We ran HSE06 on Zn_Zr in monoclinic ZrO2 (charge -1, spin 1/2, about C1 symmetry, nucleus: O with 3 Zr at 2.07 to 2.18 Å, 2.39 Å from the atom with the most spin) (remark: this charge is never the stable one) and found that its ¹⁷O Fermi contact term is -31.2 MHz, its ¹⁷O dipolar hyperfine coupling T (A∥ = a_iso + 2T) is -27.4 MHz, its e²qQ/h for ¹⁷O is -2.17 MHz, its electric field gradient asymmetry parameter is 0.46, its spin density integrated over the atom's Voronoi cell is 0.163 electrons and its atomic s spin population ρs (PAW sphere) is 0.005 electrons.